| compound | space group | system | theory | remark | result |
|---|---|---|---|---|---|
| reaction Ru(PhEt)(chd)* → Ru(cyclo[C(CHCH3)CHCHCHCHCH])(chd)* + H* on Ru(0001) precovered with 1.3 PhEt per nm² | - | 1.59 nm² cell, PhEt: ethylbenzene, chd: 1,3-cyclohexadiene | rev-vdW-DF2 | - | transition-state C–H bond length for the bond being broken 1.46 Å; transition-state imaginary-mode wavenumber with immobile slab atoms, sign dropped 847 1/cm; net atomic Bader charges summed over the adsorbate in the transition state -0.40 e; zero-point energy correction to the forward activation energy -0.15 eV |
| α-AlF3(01-12) with one added AlF3 unit | - | reaction Al* + 3 F* + PMe3(g) → AlF3(PMe3)(g) at the added Al atom (originally bonded to 5 F), 1.92 nm² cell | rev-vdW-DF2//r²SCAN+rVV10 | not checked against measurements | overall energy of reaction per atom etched 1.35 eV |
| pristine RuAl(110) | - | surface Ru atom (bonded to 6 Al and 4 Ru, and to Si of the adsorbate; level with the adsorbate-free surface's top heavy atom) beside reacted SiF4 (split into F3Si (on Ru) and F (on Al and Ru)), coverage 1.00 per nm² | r²SCAN ΔSCF on r²SCAN+rVV10 geometries | its lab check passed, but had no case like this; other products may be lower | E_B(Ru 3d5/2) − E_B(substrate Ru 3d5/2) 0.24 eV; initial-state term of ΔE_B(Ru 3d5/2) relative to the substrate line 0.20 eV; relaxation contribution to the Ru 3d5/2 chemical shift with respect to the substrate peak 0.04 eV |
| wurtzite-structure Al0.67Sc0.33N with 16.7% of its cation sites occupied by Ga | - | (0001) film at -2% biaxial strain, one quasi-random Al24Sc16Ga8N48 cell, lowest unconstrained path found for polarization reversal in 48 formula units | r²SCAN+rVV10 | - | volume per cation at the transition state 23.49 Å3; c/a ratio at the transition state 1.649; calculated energy band gap (at the transition state) 3.51 eV |
| a-InGaZnO4 obtained at a quenching rate of 270 K ps⁻¹ | - | O atom (bonded to 2 In and 1 Ga; 3.84 Å from the defect) at interstitial H (charge -1; as H on metal; nearest metals Ga at 1.6 Å, Zn at 3.0 Å, In at 3.0 Å, Zn at 3.1 Å and Ga at 3.2 Å) | LAK on r²SCAN geometries | such values missed their lab check; a learned potential made the glass; usually not the lowest form at this charge; includes a lasting rearrangement of the glass | ¹⁷O quadrupolar coupling constant C_Q 5.76 MHz |
| diamond cubic Si | - | iron at an interstitial site, charge +1, spin 3/2, about C3v symmetry | DD-PBE0 on HSE06 geometries | - | total spin-up minus spin-down population of the Fe atoms 2.52 electrons; total spin-up minus spin-down population of the Si atoms 0.48 electrons |
| reaction Cu(iPr-amd)* → Cu* + iPr-amd* on Al-terminated θ-CuAl2(001) precovered with 15.9 Al per nm² | - | 1.83 nm² cell, iPr-amd: N,N'-diisopropylacetamidinate | rev-vdW-DF2 | this method missed its lab check on clean surfaces' barriers; the barrier may be too high, as the path starts above the reactants' lowest state; the saddle has no imaginary mode on a rigid slab | transition-state energy relative to the adsorbed reactant 0.36 eV; E_TS − E(gas-phase reactant) -4.25 eV; E_TS(covered) − E_TS(clean), both relative to the gas phase -0.56 eV |
| gaseous Cu(OEt)⁻ | - | doublet, anion of: ethoxocopper | ωB97X-D3(BJ) | - | Hirshfeld partial charge on copper -0.35 e; Hirshfeld charge on the ethoxy ligand -0.65 e; Hirshfeld N_α − N_β for the Cu atom 0.92; spin population on the ethoxido ligand from Hirshfeld analysis 0.08 |
| zinc-blende BN | - | oxygen incorporated on the nitrogen sublattice, net spin 1 μB at charge 0 and 0 μB at charge -1 | DFT-r2SCAN | one charge is never the lowest (negative U); such energies were too low in their lab check | vertical optical ionization energy, electron to the conduction band, initial charge state -1 2.15 eV; vertical emission energy for radiative capture of a hole by the defect in charge state -1 2.85 eV |
| Pd5AgP | P4/mmm | - | DFT-HSE06 | not checked against measurements | spin-summed Fermi surface area 22.6 Å⁻²; mean Fermi velocity v_F 7.96 ×10⁵ m/s; density of states at the Fermi level 0.292 states/(eV atom) |
| a-SiO2 (4.1 OH/nm²) | - | B atom (in BCl; bonded to Cl, and to 2 O of the surface) of the adsorbed product of the step O-H* + O-BCl2* → (O)2BCl* + HCl (earlier: BCl3 binds at O-H and loses Cl as HCl), coverage 0.69 per nm² | r²SCAN on r²SCAN+rVV10 geometries | one small patch, and a learned potential made the glass; the surface is metastable, as it has a lower form; the product may have lower forms | Q_Bader of B (ground state) 2.31 e; Bader charge on B in the core-hole state, including the charge of the hole 1.72 e; Bader electrons gained by the adsorbate upon core-hole creation (overestimates the charge transfer) 0.80 |
| m-phase HfO2 (P21/c) with a silicon content of 6.25% of all cations | - | clamped to the polar phase's (001) plane at +3% biaxial strain, in its own lowest orientation, one quasi-random Hf30Si2O64 cell | DFT-r2SCAN | not checked against measurements | mean static k value at fixed strain 17.9; out-of-plane static dielectric constant at constant strain, long and twofold axes lying in the film plane 19.5; mean optical dielectric constant 4.44; lowest principal low-frequency permittivity at constant strain, electronic plus ionic 15.4; intermediate principal static κ at fixed strain 18.5; maximum principal value of the clamped static dielectric tensor (constant strain) 19.9 |
| O interstitial in amorphous In-Ga-Zn-O (In:Ga:Zn = 1:3:2) | - | at a site where it rests at charge 0 as a peroxide ion, with O bonded to Zn at 2.06 Å, In at 2.16 Å, Zn at 2.17 Å, and O bonded to Zn at 1.94 Å, Zn at 1.99 Å | DFT-HSE06 | a learned potential made the glass; not checked against measurements, and a related check on crystals missed; a single hole may be bound too weakly; one site in one model | acceptor level (0/-) below E_c 1.09 eV; double acceptor level (-/2-) below E_c 1.47 eV; acceptor level (0/-) above E_v 1.68 eV; double acceptor level (-/2-) above E_v 1.30 eV |
| aminated monoclinic HfO2(001) with bridging NH2 and OH densities of 3.8 and 3.8 nm⁻² | - | etch step *Hf + *NH2 + HF(g) + H2O(g) → *Hf-F + H2O(g) + NH3(g) (HF turning NH2 into NH3, with H2O as the proton's relay), 1.06 nm² cell | r²SCAN+rVV10 | the surface is metastable, as it has a lower form | N-Hf distance at the transition state, a bond that the reaction breaks, longer of two 2.51 Å; ω_imag at the TS, lower bound on its absolute value 307 1/cm |
| wurtzite-structure Al0.67Sc0.33N with 8.33% of its cation sites occupied by Ga | - | (0001) film at -3% biaxial strain, one quasi-random Al28Sc16Ga4N48 cell, lowest unconstrained path found for polarization reversal in 48 formula units | r²SCAN+rVV10 | - | volume per cation at the transition state 23.24 Å3; c/a ratio at the transition state 1.688; calculated energy band gap (at the transition state) 3.47 eV |
| HfB2 | P6/mmm | [0001](11-20) slip, between atomic planes 1.57 Å apart | RPBE on r²SCAN geometries | not checked against measurements | unstable stacking-fault energy, also relaxed sideways 3205 mJ/m² |
| wurtzite ZnO with Li on 8.33% of the cation sites and Al on 8.33% of the cation sites | - | stress-free, one quasi-random Zn40Li4Al4O48 cell | DFT-r2SCAN | not checked against measurements | low-frequency dielectric constant for E ⊥ c, clamped cell 8.70; static dielectric constant parallel to c at constant strain, ε_∥^S 9.88 |
| CoSi2 | Fm-3m | molybdenum incorporated on the cobalt sublattice | PBEsol on r²SCAN geometries | not checked against measurements | heat of solution of molybdenum (references: bulk Mo and bulk Co) 2.89 eV |
| gas-phase ligand-exchange reaction GaF3 + BH3 → GaHF2 + BH2F | - | - | ωB97M-V//ωB97X-D3(BJ) | not checked against measurements | 298 K enthalpy of the transition structure for elementary step 2 of 2 on the singlet PES relative to infinitely separated reactants -100.7 kJ/mol |
| amorphous In-Ga-Zn-O (In:Ga:Zn = 2:3:1) | - | Ga atom (neighbours O at 1.84, 1.84 and 1.94 Å; nearest metal Ga at 3.14 Å; 1.8 Å from the defect) with the most spin in its sphere at an O vacancy (charge +1; the missing O was bonded to 2 In and 1 Ga; nearest metals Ga at 1.8 Å, In at 2.5 Å, In at 2.5 Å, Zn at 2.9 Å and Ga at 3.0 Å) | LAK on r²SCAN geometries | not checked against measurements; a learned potential made the glass; it may ionize in a larger cell; the isotropic part lacks core polarization; this form is never the stable one in HSE06 | isotropic hyperfine parameter for ⁶⁹Ga 2762 MHz; principal hyperfine parameter A_ii(⁶⁹Ga), smallest by absolute value 2694 MHz; principal ⁶⁹Ga HFCC (middle in magnitude) 2696 MHz; largest-magnitude ⁶⁹Ga A-tensor principal component 2895 MHz |
| the gas-phase dissociative ionization e⁻ + Al(acac) → Al⁺ + acac + 2 e⁻ | - | acac: acetylacetonato | B2GP-PLYP-D3(BJ)//ωB97X-D3(BJ) | not checked against measurements | E_th (thermochemical, 0 K) 11.13 eV |
| wurtzite AlN with In on 16.7% of the cation sites | - | (0001) film at +2% biaxial strain, one quasi-random Al40In8N48 cell | DFT-r2SCAN | the same calculation in r2SCAN+rVV10 missed its lab check | ion-clamped dielectric constant perpendicular to c 4.65; high-frequency relative permittivity ε_∞ along c 4.80 |
| amorphous In-Ga-Zn-O (In:Ga:Zn = 2:1:1) | - | O atom (bonded to 1 In, 1 Ga and 1 Zn; 4.00 Å from the defect) at interstitial H (charge -1; as a hydroxyl; nearest metals Zn at 2.4 Å, Zn at 2.5 Å, In at 2.6 Å, In at 2.8 Å and In at 3.0 Å) | HSE06 on r²SCAN geometries | such values missed their lab check; a learned potential made the glass; metals trap two of the electrons, and in HSE06 such forms are almost never as stable as charge +1 | ¹⁷O quadrupolar coupling constant C_Q 4.91 MHz |
| the reaction Rh(C2H4)2(Cp)* → Rh(C2H4)(Cp)* + C2H4* on Rh(111) precovered with 1.9 (Cp) per nm² | - | 1.57 nm² cell | RPBE//rev-vdW-DF2 | only an estimate, as no saddle converged | E_TS(covered) − E_TS(clean), both relative to the gas phase 0.15 eV |
| SiH4 adsorbed on a free monolayer of MoSe2 | - | coverage 0.66 per nm², intact | RPBE-D3//r²SCAN+rVV10 | not checked against measurements | E_ad (negative values indicate attraction to the surface) -0.22 eV |
| PtSi | Pnma | carbon incorporated on the silicon sublattice | r²SCAN + defect scattering theory | not checked against measurements; the crystal distorts easily, so it may depend on the cell | Δρ_0,avg/c in the dilute limit 20.9 μΩ cm per at.% |
| Mg2Ir5BeB2 | P4/mbm | r2SCAN structure | DFT-r2SCAN | - | areal ballistic conductance for transport normal to the (001) plane 0.885 ×10¹⁵ S/m²; areal ballistic conductance for transport normal to the (100) plane 0.412 ×10¹⁵ S/m²; areal ballistic conductance for transport normal to the (110) plane 0.390 ×10¹⁵ S/m²; areal ballistic conductance for transport normal to the (101) plane 0.856 ×10¹⁵ S/m²; areal ballistic conductance for transport normal to the (111) plane 0.831 ×10¹⁵ S/m² |
| tetragonal BaTiO3 | P4mm | B on Ti's site | DD-RSH-CAM | the perfect host is probably unstable at 0 K; this method missed its lab check | triple donor level (3+/2+) above E_v 0.77 eV; triple donor level (3+/2+) below E_c 3.59 eV |
| Ga vacancy near the interface of Al2O3 on GaN(0001) | - | 1.6 Å into the GaN from interface 2, the N face, (000-1), of GaN against Al2O3, at a site bonded to 4 N | DFT-HSE06 | one site in one model; the defect moves or rebonds away from this site; this method missed its lab check | A_iso(14N) of the atom with the highest spin population, q = +4 29.6 MHz |
| ZnO | P63mc | fluorine replacing oxygen at the prismatic stacking fault on the (11-20) plane, with a shift of 1/2[1-101], charge +1 | DFT-r2SCAN | not checked against measurements | segregation energy at the site closest to the fault plane (negative = bound) -0.321 eV |
| single Na atom inserted into an organosilicate glass network (SiCOH) with a 2:3 ratio of methyl groups to Si atoms | - | charge 0, mean over cells' lowest sites | HSE06 on r²SCAN geometries | not checked against measurements; the glass is a bond-switching model; charge or spin leaves the guest in some cells; an electronic state is unsure | insertion energy relative to an isolated Na atom 0.14 eV |
| gas-phase dissociative ionization e⁻ + BMe(OiPr) → BMe⁺ + OiPr + 2 e⁻ | - | - | CCSD(T)//ωB97X-D3(BJ) | not checked against measurements | E_th (thermochemical, 0 K) 13.56 eV |